- C3GeSi6 in R3m, No. 160: PET-MAD-S 1.6 (machine-learned potential) modulus of rigidity (Hill average) 82.00 GPa, E_Hill 201.4 GPa, elastic stiffness constant C11 206.8 GPa, elastic stiffness constant C12 52.33 GPa, elastic stiffness constant C13 73.53 GPa, elastic stiffness constant C33 334.5 GPa
- ordered TiSi0.5Ge0.5 in Pmma, No. 51: PET-MAD-S 1.6 (machine-learned potential) (remark: doubtful: it relaxed to a cell whose proportions differ from the given one's by over 8%) modulus of rigidity (Hill average) 40.69 GPa, E_Hill 105.7 GPa
- Ti2HfCN2 in P3m1, No. 156: PET-OMat-S (machine-learned potential) modulus of rigidity (Hill average) 163.3 GPa, E_Hill 402.9 GPa, elastic stiffness constant C11 465.8 GPa, elastic stiffness constant C12 141.7 GPa, elastic stiffness constant C13 150.6 GPa, elastic stiffness constant C33 451.6 GPa
- In2Al2Sb3As in R3m: PET-OMAD-S (machine-learned potential) modulus of rigidity (Hill average) 23.99 GPa, E_Hill 61.63 GPa, elastic stiffness constant C11 84.81 GPa, elastic stiffness constant C12 29.83 GPa, elastic stiffness constant C13 27.51 GPa, elastic stiffness constant C33 90.31 GPa
- MgHgTe2 in P4/mmm: MACE-MPA-0 (machine-learned potential) modulus of rigidity (Hill average) 16.87 GPa, E_Hill 44.48 GPa, elastic stiffness constant C11 64.68 GPa, elastic stiffness constant C12 32.98 GPa, elastic stiffness constant C13 27.09 GPa, elastic stiffness constant C33 63.56 GPa
- NiPtCo6 in P-6m2, No. 187: SevenNet-l3i5 (machine-learned potential) modulus of rigidity (Hill average) 70.32 GPa, E_Hill 187.4 GPa, elastic stiffness constant C11 289.6 GPa, elastic stiffness constant C12 167.4 GPa, elastic stiffness constant C13 94.93 GPa, elastic stiffness constant C33 382.2 GPa
- Ga3InP3As in P3m1, No. 156: GFN1-xTB (tight binding) modulus of rigidity (Hill average) 34.69 GPa, E_Hill 89.15 GPa, elastic stiffness constant C11 116.9 GPa, elastic stiffness constant C12 47.64 GPa, elastic stiffness constant C13 36.70 GPa, elastic stiffness constant C33 147.8 GPa
- ordered Ga0.125Al0.875P in R3m, No. 160: PET-MAD-S 1.6+D3(BJ) (machine-learned potential) modulus of rigidity (Hill average) 48.37 GPa, E_Hill 121.4 GPa, elastic stiffness constant C11 156.8 GPa, elastic stiffness constant C12 50.46 GPa, elastic stiffness constant C13 40.09 GPa, elastic stiffness constant C33 167.1 GPa
- Ga2InN3 in P6_3mc, No. 186: r2SCAN modulus of rigidity (Hill average) 84.91 GPa, E_Hill 218.5 GPa, elastic stiffness constant C11 287.4 GPa, elastic stiffness constant C12 113.7 GPa, elastic stiffness constant C13 96.24 GPa
- zincblende HgS: PET-OMat-S (machine-learned potential) modulus of rigidity (Hill average) 17.30 GPa, E_Hill 46.21 GPa, energy per atom referenced to form 1 in space group P63mc -0.16 meV/atom, Hill-averaged Poisson ratio 0.336, longitudinal sound speed in the polycrystalline material 3.127 km s⁻¹, transverse sound velocity v_t of the polycrystalline aggregate 1.554 km s⁻¹; vs experiment: HgS (cinnabar, P3121): longitudinal speed of sound 2.4 km/s, transverse speed of sound 1.27 km/s
- V2Ta2GeSi7 in Imm2, No. 44: PET-OMat-S (machine-learned potential) modulus of rigidity (Hill average) 103.9 GPa, E_Hill 258.0 GPa, Hill-averaged Poisson ratio 0.242, longitudinal sound speed in the polycrystalline material 6.527 km s⁻¹, transverse sound velocity v_t of the polycrystalline aggregate 3.810 km s⁻¹, Debye temperature from elastic wave velocities 519.9 K
- FeF2 in P4_2/mnm, No. 136: MACE-MPA-0 (machine-learned potential) modulus of rigidity (Hill average) 27.58 GPa, E_Hill 76.01 GPa